## dimerized Si(100) slab (2×1 reconstruction, one terminal H per dimer atom), band of the Ru-C stretch of CH bonded to two C and Ru (mixed with the motion of the slab's own bonds; Ru-Si stretch of Si bonded to Ru and four Si; the lower in wavenumber of 2 such; one mode per cell) at the reacting site after the step Si-H* + RuCp2 → Si-Ru(C5H5)* + CpH, cell area 1.2 nm²
rev-vdW-DF2 results
remark: the product may have lower forms
average interatomic distance in the bonds that stretch: 2.230 angstrom

## α-cristobalite SiO2(101) with 4.9 single silanols per nm², band of the Si-H stretch of SiH2 bonded to two O (2 modes per cell) at the reacting site after the step O-SiH3* + H2O → O-SiH2(OH)* + H2 (earlier: SiH3(NiPr2) binds at O-H and loses NiPr2 as HNiPr2), 1.6 nm² cell
GGA-PBEsol results
remark: the product may have lower forms
average interatomic distance in the bonds that stretch: 1.489 angstrom

## β-Si3N4(0001) covered with NH2 (6.0 nm⁻²) and NH (6.0 nm⁻²), band of the C-H stretch of CH3 bonded to N (the lower in wavenumber of 2 such; 2 modes per cell) at the reacting site after the step N-H* + SiMe2(NMe2)2 → N-SiMe2(NMe2)* + HNMe2, cell area 1.5 nm²
GGA-PBEsol results
remark: the product may have lower forms
average interatomic distance in the bonds that stretch: 1.114 angstrom

## OH-terminated α-Al2O3(0001) with 15.3 bridging OH nm⁻², band of the O-H stretch of hydrogen-bonded OH bonded to two Al (one mode per cell) at the reacting site before the step O-H* + SiMe3Cl → O-SiMe3* + HCl, cell area 1.4 nm²
r2SCAN+rVV10 results
average interatomic distance in the bonds that stretch: 0.973 angstrom
longitudinal interatomic force constant (Cartesian IFC) of the bond: 43.7 eV/Å²
H···O H-bond distance: 2.08 angstrom

## (2×1) reconstruction of clean Ge(001), band of the antisymmetric Si-H stretch of SiH3 bonded to Si (one mode per cell) at the reacting site after the step Si2H6(g) → Si2H5* + H* (at neighbouring atoms of two dimers in one row (bare Ge and bare Ge)), cell area 2.6 nm²
r2SCAN+rVV10 results
remark: the product may have lower forms
average interatomic distance in the bonds that stretch: 1.484 angstrom
longitudinal interatomic force constant (Cartesian IFC) of the bond: 16.7 eV/Å²

## hydroxyl-terminated monoclinic HfO2(-111) with 2.3 terminal and 2.3 bridged OH per nm², band of the Hf-O stretch of OH bonded to Hf (mixed with the torsion of OH bonded to Hf; one mode per cell) at the reacting site after the step (O)2HfCl2* + H2O → (O)2HfCl(OH)* + HCl (earlier: HfCl4 binds at O-H and loses Cl as HCl, then the grafted group loses Cl as HCl to another O-H), cell area 1.3 nm²
r2SCAN+rVV10 results
remark: the product may have lower forms
average interatomic distance in the bonds that stretch: 2.031 angstrom
longitudinal interatomic force constant (Cartesian IFC) of the bond: 13.0 eV/Å²
assigned motion's contribution to the vibrational band: 75 %